compound & space group & system & functional & remark & result \\
\hline
hafnon (hafnium orthosilicate) & - & La$_\text{Hf}$-Ti$_\text{Hf}$ pair, charge +1, spin 1, about C1 symmetry, nucleus: La with 8 O at 2.31 to 2.46 Å, part of the defect, 4.83 Å from the atom with the most spin & r2SCAN on HSE06 geometries & the isotropic part lacks core polarization & isotropic ¹³⁹La hyperfine coupling a 16.7 MHz; axial ¹³⁹La hyperfine coupling b (A∥ = a + 2b) -5.43 MHz \\
hydroxylated monoclinic ZrO$_2$($\bar{1}$11) surface (4.5 bridging OH/nm²) & - & surface O atom (bonded to H and 2 Zr; donating an H bond to Cl; 0.2 Å below the adsorbate-free surface's top heavy atom) beside the adsorbed product of the step O-H* + TaCl5 → O-TaCl4* + HCl, coverage 0.75 per nm² & r2SCAN on r2SCAN+rVV10 geometries & the product may have lower forms & Bader charge of O (ground state) -1.34 e; Bader charge of O (with the core hole, counting its charge) -1.02 e \\
Rh_i in amorphous LaAlO$_3$ & - & charge -1, Fermi level at mid-gap, mean over cells' lowest sites & r2SCAN & not checked against measurements; a learned potential made the glass & solution energy (against bulk Rh) 3.00 eV; solution energy (against a free Rh atom) -2.41 eV \\
RuSi & Pm-3m & dissolved Sc, rich limits set by the pure elements or spontaneous vacancies, ignoring other compounds & optB86b-vdW on r2SCAN geometries & the same calculation in r2SCAN missed its lab check & equilibrium activation energy of diffusion by Si vacancies, from its most stable site (Ru-rich) 3.19 eV; equilibrium activation energy of diffusion by Si vacancies, from its most stable site (Si-rich) 3.79 eV \\